Simulation summary

compound & space group & system & method & remark & surface energy per unit area [J m-2] & expt. \\
\hline
(010) ordered NiGe0.5Si0.5 surface & No. 26 & 17.3 Å thick & DFT (PBE) & - & 1.94 & - \\
(001) MgPb surface & No. 51 & 21.4 Å thick & MACE-MPA-0 (machine-learned potential) & - & 0.37 & - \\
(0001) 2H-Ag surface & - & 11.8 Å thick & WC & - & 0.99 & Ag (Fm-3m): mean surface energy 1.1 J/m² \\
(100) tetragonal ZrO2 surface & - & 10.7 Å thick & PET-OMat-S+D3(BJ) (machine-learned potential) & - & 1.42 & ZrO2 (tetragonal, P42/nmc): mean surface energy 0.9 J/m² (nanostructure, surface enthalpy, nanocrystalline samples, area from XRD crystallite size, oxide melt solution calorimetry) \\
(010) ordered PbS0.6Se0.4 surface & No. 71 & 9.2 Å thick & TPSS & doubtful: it includes the strain energy of another functional's geometry & 0.22 & - \\
(110) L21 Ru2FeSn surface & - & 6.5 Å thick & WC & doubtful: it includes the strain energy of another functional's geometry & 2.01 & - \\
(11-20) Li3As surface & No. 191 & 9.0 Å thick & DFT (PBE) & - & 0.50 & - \\
(010) ScVSi2 surface & No. 26 & 10.1 Å thick & DFT-LDA & doubtful: it includes the strain energy of another functional's geometry & 2.24 & - \\
(100) PtRu2GaAl2 surface & No. 65 & 6.4 Å thick & PET-OMat-S (machine-learned potential) & - & 1.84 & - \\
(110) EuO surface & No. 225 & 5.3 Å thick & DFT (PBEsol) & - & 1.34 & - \\
(11-20) ordered MgS0.5Se0.5 surface & No. 160 & 18.2 Å thick & PW91 & doubtful: it includes the strain energy of another functional's geometry & 0.49 & - \\
(100) LiBiSeTe surface & No. 31 & 4.5 Å thick & DFT (PBEsol) & - & 0.19 & - \\
(110) MnNiZn2 surface & No. 123 & 7.4 Å thick & DFT (PBE) & doubtful: it includes the strain energy of another functional's geometry & 1.53 & - \\
(001) rock-salt InN surface & No. 225 & 9.4 Å thick & PBE+SOC & doubtful: it includes the strain energy of another functional's geometry & 0.78 & - \\
zinc-blende BP & F-43m & (110) surface, 6.4 Å film & PBEsol+D3 & doubtful: it includes the strain energy of another functional's geometry & 2.44 & - \\
(11-20) anti-CdCl2-type Cs2O surface & - & 4.1 Å thick & PET-MAD-S 1.6+D3(BJ) (machine-learned potential) & - & 0.26 & - \\
(10-10) anti-NiAs-type NbN surface & - & 7.6 Å thick & DFT (PBE) & doubtful: it includes the strain energy of another functional's geometry & 2.18 & - \\
In3Al2P4As & R3m & (11-20) surface, 6.1 Å film & DFT-LDA & - & 0.85 & - \\
(110) thortveitite-type In2Si2O7 surface & - & 10.5 Å thick & DFT (PBE) & - & 0.76 & - \\
(0001) Li5Sn2 surface & No. 166 & 19.8 Å thick & PBE+SOC & doubtful: it includes the strain energy of another functional's geometry & 0.68 & - \\
(001) TaNb2C3 surface & No. 71 & 19.0 Å thick & WC & doubtful: it includes the strain energy of another functional's geometry & 3.27 & - \\
(010) ZrSiC2 surface & No. 26 & 18.7 Å thick & DFT (PBE) & - & 1.84 & - \\
(010) In3PAs2 surface & No. 44 & 19.0 Å thick & DFT (PBEsol) & doubtful: it includes the strain energy of another functional's geometry & 0.54 & - \\
Cu3Al4 & C2/m & (100) surface, 13.1 Å film & PET-MAD-S 1.6 (machine-learned potential) & - & 1.11 & - \\